Computed values

Within r2SCAN, the (041) face of NaSbO3 (sodium antimonate) (space group Cmcm, orthorhombic) (remark: may be polar) is found to have a surface energy of 1.16 J/m².
Within r2SCAN+U, the (120) surface of CaMnO3 (space group Pnma) is found to have a surface energy of 1.57 J/m².
Within r2SCAN, the (114) face of D022 VPd3 is found to have a surface energy of 1.89 J/m².
Within r2SCAN+D4, the (0001) face of As2PoTe2 (space group R-3m, rhombohedral) is found to have a surface energy of 0.16 J/m².
The (10-11) face of ScTaN2 (space group P63/mmc, hexagonal) was studied in r2SCAN, where its surface energy equals 2.72 J/m².
Within r2SCAN, the (100) face of Li4Mn3Ga2Te9 (space group C2, monoclinic) is found to have a surface energy of 0.31 J/m².
Within r2SCAN, the (21-30) face of Li2O (lithia) (space group P-62m, hexagonal) (remark: may be polar) is found to have a surface energy of 0.72 J/m².
The (111) surface of (ClF6)(BF4) (space group P4/n) was studied in r2SCAN, where its surface energy equals 0.08 J/m².
Within r2SCAN, the (10-14) surface of W2O3 (space group R-3c) is found to have a surface energy of 2.34 J/m².
The (100) face of Tl2RaGeTe4 (space group P-421c, tetragonal) was studied in r2SCAN, where its surface energy equals 0.20 J/m².
Within r2SCAN, the (10-1) face of Be4Ga2Ge3SiN10 (space group P21, monoclinic) is found to have a surface energy of 1.59 J/m².
The (210) face of half-Heusler MgCuSb was studied in r2SCAN, where its surface energy equals 0.88 J/m².